First-principles data

- Hf2GeSiTe2 [P-4m2], neutral O interstitial, 24-atom cell: GGA-PBEsol electronic density of states near the Fermi level (within about 0.4 eV) 0.198 states/eV per atom
- Y3InN4 [R-3m], Zr_{Y} center (site 1 of 2), 1 in 12: DFT-LDA (remark: doubtful: it includes the strain energy of another functional's geometry) ΔE_sub -0.2 eV
- LiCNS [P63mc], Pb_{Li} center, 1 in 8: PBEsol+D3(BJ) total magnetic moment per cell 1 μB, maximum site-projected spin moment 0.184 μB
- Al2NP [P3m1], Sn substituting for P, under -2% of biaxial strain in the (0001) plane (on the ordered crystal's own axes), 25% Sn: GGA-PBEsol lattice constant a 3.390 Å, c lattice constant 6.210 Å, avg. dopant–NN distance (4 neighbors) 2.688 Å, relative change in volume per atom 6.368 %
- Sr2AgAuBi2(11-20) surface [P-6m2], 7.4 Å film: PBE+D4 (remark: doubtful) work function 3.9 eV
- HfTaNbC3 [P3m1], V_{Ta}^{0} center, 24-atom cell, from the pure elements: GGA-PBE defect formation energy 5.8 eV
- Ga2NP [P3m1], (11-20) surface, 5.3 Å film: DFT-LDA ionisation energy 5.6 eV
- Co2Si [Pnma]: r²SCAN (remark: doubtful: it includes the strain energy of another functional's geometry) formation energy per atom -0.3 eV per atom [observed: formation enthalpy -117.2 kJ/mol (298 K)]
- VWMoSi6(100) surface [Fmm2], 6.8 Å film: r2SCAN+SOC (remark: doubtful: it includes the strain energy of another functional's geometry) γ_surf 2.3 J/m²
- MgRuN2(11-20) surface [R3m], 8.2 Å film: GGA-PBE ⟨d_NN⟩ 1.903 Å, slab thickness d between the centres of the outermost atoms 6.864 Å, closest atom–atom distance 1.769 Å
- chalcopyrite magnesium silicon phosphide [I-42d], V_{Si}^{0} center, 32-atom cell, from the pure elements: PET-OMat-S+D3(BJ) (machine-learned potential) defect formation energy 4.1 eV
- NaAgCl2(110) surface [P4/mmm], 11.0 Å film: HSE06@PBE ionisation energy 6.2 eV
- SnGe2S3Se3 [P31m]: PBE+D3(BJ) formation energy per atom -0.3 eV per atom
- ZnSnO3 [C2/m]: rigid-ion Morse (force field) average volume per atom 12 Å3/atom
- HfZrO4 [P21/c], (001) surface, 8.0 Å film: revTPSS conduction band minimum below the vacuum level 2.7 eV
- NaCdP [P63mc], Li_{Cd} center, 1 in 8: PW91 (remark: doubtful) total magnetic moment per cell 0.176 μB, maximum site-projected spin moment 0.037 μB
- RbLuSe2(11-20) surface [R-3m], 6.2 Å film: HSE06@PBE ionisation energy 4.6 eV
- LaAlSe3 [R3c]: HSE calculated band gap 3.1 eV
- ordered Ge0.75Si0.25(10-10) surface [P63mc], 6.9 Å film, hydrogen-capped: GGA-PBEsol ionisation energy 4.5 eV
- NbTi3O8 [Cmmm]: optB86b-vdW electronic density of states near the Fermi level (within about 0.4 eV) 0.494 states/eV per atom
- InAl2Sb3(11-20) surface [P3m1], 4.4 Å film: DFT-LDA conduction band minimum below the vacuum level 3.9 eV
- rock-salt YN [Fm-3m], (001) surface, 22.1 Å film: PET-MAD-S 1.6 (machine-learned potential) γ_surf 1.2 J/m²
- CsKAgBiI4Br2 [I-4m2]: PET-OMAD-S (machine-learned potential) highest Γ-point phonon frequency of the simulation cell 154.4 cm-1
- ordered AlAs0.5Sb0.5 [R3m], Se_{Sb} center, 1 in 7: GGA-PBE lattice constant a 4.209 Å, c lattice constant 20.70 Å, avg. dopant–NN distance (4 neighbors) 2.585 Å, relative change in volume per atom -1.349 %